DFT results

- AgScUSe4 in Imma: r²SCAN+rVV10 E_form -1.4 eV/atom
- Sc2MgZn3 in P-3m1, no. 164: DFT (r2SCAN) E_form -0.3 eV/atom
- C2H6K3O8P in P-1, no. 2: r²SCAN+rVV10 E_form -1.5 eV/atom
- Sc4CoNi2Pd in R-3m, no. 166: DFT (r2SCAN) E_form -0.5 eV/atom
- Hf2Cd in I4/mmm, no. 139: DFT (r2SCAN) E_form -0.1 eV/atom
- CuScTe2 in P3m1, no. 156: r²SCAN+rVV10 E_form -0.9 eV/atom
- La2CuGaAl6 in P4mm, no. 99: DFT (r2SCAN) E_form -0.5 eV/atom
- ScFe2B6 in Immm: DFT (r2SCAN) E_form -0.4 eV/atom
- Pb3Se2I2 in C2/m, no. 12: r²SCAN+rVV10 E_form -0.7 eV/atom
- CsPa2S5 in Immm, no. 71: r²SCAN+rVV10 E_form -1.9 eV/atom
- GdGaGe2O7 in P2_1/c, no. 14: DFT (r2SCAN) E_form -2.4 eV/atom
- Cu(H3PO4)2(H2PO4)2 in P-1: r²SCAN+U+rVV10 E_form -1.7 eV/atom